Computed values

The reaction Si-H + HF → Si-F + H2 of one molecule with one Si-H bond in hydrogenated amorphous silicon carbon nitride (SiCN:H) with 21 at.% H (model composition Si₄₆N₃₂C₂₆H₂₈) (local environment of one 1.48 Å bond selected for low product-state energy: target Si linked to 1 H and 3 N, outgoing H to 1 Si) was studied in r²SCAN+rVV10 (remark: this method missed its lab check on reaction energies; the glass is a bond-switching model; this glass's gap and easiest reactions may be those of defects), where its reaction energy ΔE (from the isolated molecule and bare glass, byproduct released as gas, negative if favorable) equals -1.59 eV.

Within transition-state theory on ωB97M-V//r²SCAN+rVV10, the reaction SiH2Cl2(g) → SiH2Cl* + Cl* (dissociative adsorption; SiH2Cl goes to the Ge atom and Cl to the Si atom) at the two atoms of one dimer (bare Si and bare Ge) on otherwise H-passivated Si(001)-2×1 surface (2.36 nm² simulation cell) (remark: r2SCAN+rVV10 missed its lab check on barriers) is found to have a log10(rate/s⁻¹) per free site from the gas at 1 Torr, 400 °C of 3.2, a log10(rate/s⁻¹) per free site from the gas at 1 Torr, 600 °C of 2.7, a log10(rate/s⁻¹) per free site from the gas at 1 Torr, 800 °C of 2.5, a log10(rate/s⁻¹) per free site from the gas at 1 Torr, 1000 °C of 2.4, a log k (base 10, s⁻¹) referenced to the adsorbed state, T = 400 °C of 10.2 and a log k (base 10, s⁻¹) referenced to the adsorbed state, T = 600 °C of 10.6.

S at the Σ5 (001) twist grain boundary in fcc Cu (one solute atom per 0.64 nm²) was studied in DFT (r2SCAN) (remark: this method missed its lab check), where its E_seg at the most favorable segregation site, relative to a substitutional site in bulk Cu (negative if bound) equals -0.70 eV.

Cr at an interstitial site in alpha-AlF₃ was studied in hybrid DFT (HSE06) (remark: a lower state may be missing; this method missed its lab check on levels), where its ZPL energy for hole capture by the +1 charge state equals 5.72 eV, its lattice relaxation energy for hole capture by the +1 charge state equals 1.62 eV, its average phonon energy for hole capture in charge state +1 equals 62 meV, its lower bound on the HR factor for hole capture at charge +1 equals 26.3, its classical activation barrier to radiationless hole capture at a centre of charge +1 equals 2.59 eV and its emission peak energy for radiative hole capture in charge state +1 equals 4.10 eV.

The reaction Hf(NMe2)4 → C8H23HfN4* + H* (by C-H scission; Hf(NMe2)4 = tetrakis(dimethylamido)hafnium) at a full inhibitor layer of 3-hexyne (bound by hexyne → C6H9* + ½ H2; 3.4 per nm²) on clean W(110) (1.48 nm² periodic slab model) was studied in rev-vdW-DF2//r²SCAN+rVV10 (remark: not checked against measurements; an unconfirmed saddle), where its E_TS − E(separated reactants) equals 1.19 eV, its surface reaction barrier starting from the adsorbed state equals 1.81 eV and its inhibitor-induced shift in transition-state energy (inhibited minus uninhibited surface, each at its best site) equals 4.23 eV.

one Nb atom on free-standing graphene with a single C vacancy whose 3 rim atoms are replaced by N was studied in HSE06+rVV10 on r²SCAN+rVV10 geometries (remark: the same calculation in r2SCAN+rVV10 missed its lab check), where its binding energy at the most stable site, relative to the free atom (positive = bound) equals 5.81 eV and its energy at the most stable site relative to an adatom on the pristine sheet equals -4.61 eV.

HfCl4 adsorbed on a full inhibitor layer of (dimethylamino)trimethylsilane (bound by SiMe3(NMe2) + H* → SiC3H9* + C2H7N; 3.4 per nm²), less one molecule per cell, on amorphous TiO2 with 4.1 OH per nm² (1.46 nm² cell) was studied in optB88-vdW//r²SCAN+rVV10 (remark: not checked against measurements; includes a rearrangement of the surface; one patch of a glass that a learned potential made), where its molecular adsorption energy (negative if bound) equals -1.61 eV.

interstitial C at the tetragonal MoSi₂(110)/Si-terminated 3C-SiC(111) coincidence interface (solute coverage 1 atom per 0.71 nm², 4:9 coincidence cell, 0.1° rotation, SiC strained -2% and -2.3%) was studied in RPBE (remark: the same calculation in r2SCAN missed its lab check; an idealized interface, with no sites tried inside the SiC), where its Rice-Wang change in cleavage work per impurity atom (negative when embrittling), impurity left on the MoSi₂ side of the cleaved interface equals 0.33 eV.

Within rev-vdW-DF2, the band of the C-H stretch of CH2 bonded to C and N (the higher in wavenumber of 2 such; one mode per cell) at the reacting site after the step O-H* + Hf(NEtMe)4 → O-Hf(NEtMe)3* + HNEtMe on Ge(100)-(2×1), with one OH and one H on each dimer, and every OH on the same side of the row (1.3 nm² cell) (remark: the product may have lower forms) is found to have an average interatomic distance in the bonds that stretch of 1.106 Å.

the water-solvated [MoO₂(C₆H₅O₂)₂] complex (octahedral, singlet, ligand bound by 2 phenolic O and 2 phenolic OH, protonated at coordinated phenolic O ×2; ligand, in any protonation state: catecholate) was studied in ωB97M-V/SMD//B3LYP-D4 with 12 explicit outer waters, where its total IAO charge on the outer water molecules equals 0.19 e.

Within r²SCAN+rVV10, SiCl₂ on an otherwise clean Ir(111) surface (coverage 0.98 per nm², reacted: split into SiCl (on Ir) and Cl (on Ir), 1 Si-Cl bond opened) (remark: this method missed its lab check; other products may be lower) is found to have a reactive adsorption energy E_ads vs. gas-phase adsorbate (more negative = stronger binding) of -4.18 eV.

SiH₂I₂ on the 2×1 reconstructed Si(100) surface terminated by one H per dimer atom (associative (non-dissociative) adsorption at 0.85 nm⁻²) was studied in r²SCAN+rVV10, where its slab deformation energy equals 0.01 eV, its E(adsorbate in adsorbed geometry) − E(relaxed free adsorbate) equals 0.00 eV, its adsorbate-slab interaction energy, excluding deformation energies equals -0.38 eV, its nonlocal correlation contribution to the adsorption energy (dispersion) equals -0.30 eV, its ΔZPVE upon adsorption equals 0.01 eV and its highest-frequency harmonic mode of the adsorbate equals 2254 cm-1.

Within PBEsol ΔSCF on r²SCAN+rVV10 geometries, a surface Ni atom (bonded to 5 Si, and to Cl and Ti of the adsorbate; 0.3 Å above the adsorbate-free surface's top heavy atom) beside reacted TiCl4 (split into Cl3Ti (on Ni and Si) and Cl (on Si)) on bare NiSi(010), in the setting Pnma, whose b is the shortest axis (coverage 0.89 per nm²) (remark: its lab check passed, but had no case like this; the thin slab distorts; the surface is metastable, as it has a lower form; other products may be lower) is found to have a binding energy offset of the nickel 2p3/2 photoemission peak from the substrate's own peak of -0.90 eV.

Within RPBE, C interstitial at the asymmetric 22° (10 9̄ 1̄ 7)/(5 1̄1 6 7) grain boundary in hcp Ru (site at rank 31 of 101 in descending stability according to a machine-learned interatomic potential, solute atoms per area 0.84 nm⁻²) (remark: not checked against measurements; the solute changed the boundary's structure) is found to have an energy of segregation from the most favorable bulk Ru site (negative for exothermic segregation) of -1.09 eV.

Within rev-vdW-DF2, an adsorbate layer of CH₃ on Mo₅Si₃(110) with Si termination (periodic surface cell of 1.01 square nanometres) (remark: not checked against measurements) is found to have an average chemisorption or physisorption energy per adsorbate at 1.0 per nm², negative if bound of -2.36 eV, an average chemisorption or physisorption energy per adsorbate at 3.0 per nm², negative if bound of -2.36 eV, an average chemisorption or physisorption energy per adsorbate at 6.0 per nm², negative if bound of -2.34 eV, an average chemisorption or physisorption energy per adsorbate at 7.0 per nm², negative if bound of -2.28 eV, an average chemisorption or physisorption energy per adsorbate at 9.0 per nm², negative if bound of -2.15 eV and an average chemisorption or physisorption energy per adsorbate at 9.9 per nm², negative if bound of -2.01 eV.

Within RPBE//rev-vdW-DF2, an adlayer of dmbd on Al-terminated RuAl(100) (1.07 nm² cell, dmbd: 2,3-dimethylbutadiene) (remark: not checked against measurements) is found to have an average chemisorption or physisorption energy per adsorbate at 0.9 per nm², negative if bound of -0.90 eV, an average chemisorption or physisorption energy per adsorbate at 1.9 per nm², negative if bound of -0.53 eV and an average chemisorption or physisorption energy per adsorbate at 2.8 per nm², negative if bound of -0.16 eV.

Within r²SCAN-D4//ωB97X-D3(BJ), the gas-phase dissociation ZrCp2Me → ZrCpMe + Cp (remark: not checked against measurements) is found to have a BDE(0 K) of 4.46 eV.

B on F's site in rhombohedral YOF (space group R-3m) was studied in r²SCAN with HSE06 band edges (remark: an unsure finite-size correction; the host's gap may be too narrow), where its trap level E_t − E_v (4+/2+) equals 4.00 eV and its trap depth E_c − E_t (4+/2+) equals 2.64 eV.

An O atom (bonded to 3 In; 3.77 Å from the defect) at an O vacancy (charge 0; the missing O was bonded to 2 In and 1 Zn; nearest metals Zn at 1.7 Å, In at 1.7 Å, In at 2.1 Å, In at 3.2 Å and In at 3.4 Å) in amorphous In-Zn mixed oxide with a molar In-to-Zn ratio of 1:1 was studied in LAK on r²SCAN geometries (remark: such values missed their lab check; a learned potential made the glass), where its C_Q(¹⁷O) equals 4.94 MHz.

a substrate-free HfO₂ film 5 cation layers thick, cut parallel to the (111) plane of the monoclinic P21/c crystal (2 H₂O(ads) per side per cell, cell area 49 Å²) was studied in r²SCAN+rVV10 (remark: this method missed its lab check), where its γ_surf (mean of both faces, relative to the crystal and free H2O at 0 K) equals 0.52 J m-2 and its total-energy change on adsorption per H₂O added to the pristine slab (negative if stabilizing) equals -1.839 eV.

Within PBE0-D3(BJ)/SMD//B3LYP-D4, HF₂⁻-induced Ge–Ge cleavage of GeH(GeH₃)(OH)-GeH₃ in water (cluster model for Ge) (3 additional explicit water molecules, 1 M etchant, direct pathway without adduct formation) (remark: this method missed its lab check; ωB97M-V's barriers for Ge and SiGe are far above those from measured etch rates) is found to have a Gibbs free energy barrier at 25 °C (largest rise from the reactants or any preceding minimum) of 124.6 kJ/mol and a per-bond log10 TST rate (rate in s⁻¹) for 1 M etchant at T = 25 °C of -9.0.

An In atom (with a share of the trapped electrons; neighbours O at 2.12, 2.14 and 2.34 Å; nearest metal Zn at 2.82 Å; 1.46 Å from the defect) at an O vacancy (charge 0; the missing O was bonded to 2 In and 2 Zn; nearest metals In at 1.5 Å, Zn at 2.3 Å, In at 2.3 Å, Zn at 3.3 Å and Ga at 3.4 Å) in a-InGaZnO₄ at a low density of 5.24 g/cm³ was studied in LAK ΔSCF on r²SCAN geometries (remark: not checked against measurements; a learned potential made the glass), where its E_B(In 3d) − ⟨E_B(In 3d, defect-free film)⟩ equals 0.09 eV.

CH3CNC adsorbed on Ni-terminated δ-Ni2Si(100) (axes b < a < c) was studied in rev-vdW-DF2, where its d_min(C–Ni), adsorbate C to surface Ni equals 1.86 Å, its d_min(C–Si), adsorbate C to surface Si equals 1.92 Å, its d_min(N–Ni), adsorbate N to surface Ni equals 2.05 Å, its longest intra-adsorbate C-N bond length equals 1.38 Å, its C–C bond length in the adsorbate equals 1.50 Å and its d_C–H of the adsorbed species equals 1.10 Å.

XeF2 adsorbed on amorphous SiO2 with 4.1 OH per nm² (coverage 0.69 per nm², intact) was studied in r²SCAN+rVV10 (remark: this method missed its lab check; one small patch, and a learned potential made the glass; the surface is metastable, as it has a lower form; at best metastable, as a reacted form is lower in r2SCAN+rVV10), where its E_ads (negative for stable adsorption) equals -0.69 eV.